Computed values

formula; space group; case; method; remark; result; expt.
MgCd2ZnS3O; Pm; -; hybrid DFT (HSE06); -; "maximum zone-centre vibrational frequency of the computational cell 527.7 1/cm; energy relative to the composition-weighted average of MgCd2ZnO4 and MgCd2ZnS4 in their Pm forms 45.89 meV per atom"; -
WAu5; Cmmm; -; optB86b-vdW; -; N(E) within ~0.2 eV of EF 0.824 states/eV per atom; -
ordered Ba0.5Sr0.5F; R-3m; (0001)-plane biaxial strain: +3%, cell clamped out of plane; hybrid DFT (HSE06); without LO-TO splitting; highest-frequency Γ mode without LO–TO splitting 265 1/cm; -
yttrium cobalt carbide YCoC; P4_2/mmc; -; DFT (r2SCAN); -; net magnetic moment μ 0.35 μ_B/atom; -
h-BN-type ZnO; P63/mmc; -; GW (G₀W₀@PBEsol); -; calculated energy gap 2.39 eV; ZnO (adamantine, P63mc): band gap 3.3 eV (300 K)
La-Ga compound LaGa3; Pmmn; -; SOGGA; -; cell volume per atom 20.5 Å³/atom; -
Mo-Ni-Al compound MoNi2Al; P4/mmm; +3% shear deformation between [110] and [001]; LDA (VWN)+SOC; -; "N(E) within ~0.2 eV of EF 0.773 states/eV per atom; mean magnitude of the group velocity on the Fermi surface 3.816 10⁵ m/s"; -
tin tungsten sulfide SnWS4; P-6m2; -; HSE06+D3(BJ); -; calculated energy gap 0.36 eV; -